First-principles data

C22H30O6S2 (space group P-1) / r²SCAN+rVV10 shifted to the HSE06 gap / RI at 589 nm (39° from the c axis) 1.61 / RI at 589 nm (vibration direction 41° from a) 1.82 / refractive index at 589 nm in a direction 15° from the b axis 2.14
LaRhPtGe2 (space group P4/nmm) / DFT (r2SCAN) / mean ε2 over 800–2500 nm (interband only, no Drude term) 35
Zn4In2Ga5 (space group C2/m) / DFT (r2SCAN) / minimum zinc–gallium bond distance d_min 2.56 Å / minimum indium–gallium bond distance d_min 2.85 Å
TaTe3 (space group P21/m) / r²SCAN+rVV10 / bulk modulus B_0 30 GPa
PtAgAu2 (space group P4/mmm) / DFT (r2SCAN) / electronic density of states N(E_F) with SO coupling 0.41 per eV per atom
SrCa2Pt2 (space group Cmc21) / DFT (r2SCAN) / shortest Pt–Pt bond length 2.80 Å / minimum calcium–platinum bond distance d_min 2.84 Å / minimum strontium–platinum bond distance d_min 3.34 Å
NH4LiPO3F (space group P21/c) / DFT (r2SCAN) / r2SCAN band gap before spin-orbit correction 6.19 eV
Ag8Te2S (space group C2/m) / DFT (r2SCAN) / reflectance (λ = 450 nm) 37 % / reflectance (λ = 550 nm) 38 % / reflectance (λ = 633 nm) 33 % / reflectance (λ = 650 nm) 34 %
Y3PdCu2 (space group Cmmm) / DFT (r2SCAN) / C11 125 GPa / C12 58.8 GPa / C13 57.8 GPa / C22 127 GPa / C23 57.7 GPa / C33 129 GPa
ScCo6Al5 (space group Cmmm) / DFT (r2SCAN) / scandium electric field gradient (V_zz) 0.33 ×10²¹ V/m² / asymmetry parameter of the electric field gradient at Sc 0.42 / abs(C_Q) for Sc 1.77 MHz / highest pure quadrupole resonance frequency of scandium 0.373 MHz
GdPb3 (space group Pm-3m) / DFT (r2SCAN) / minimum gadolinium–lead bond distance d_min 3.44 Å
LaCoGaN (space group P4/nmm) / DFT (r2SCAN) / density of states at the Fermi energy 0.38 per eV per atom